crystal; symmetry; system; functional; remark; dislocation binding energy with the Fermi level at the middle of the band gap, positive if attractive, defect charge +2 in the bulk and +1 at the dislocation core [eV]; dislocation binding energy of the defect with charge +2, positive if attractive [eV]; dislocation binding energy of the defect with charge +1, positive if attractive [eV]; dislocation binding energy of the defect with charge 0, positive if attractive [eV]
Si; Fd-3m, #227; tellurium replacing silicon at the Frank partial dislocation bordering an inserted extra plane, Burgers vector 1/3⟨111⟩, line along ⟨110⟩, fault plane (111), core structure: 5/7 ring, with every atom fourfold, one defect per 15.4 Å of line; HSE06 on r²SCAN geometries; the same calculation in r2SCAN missed its lab check; 0.91; 0.55; 1.10; 1.46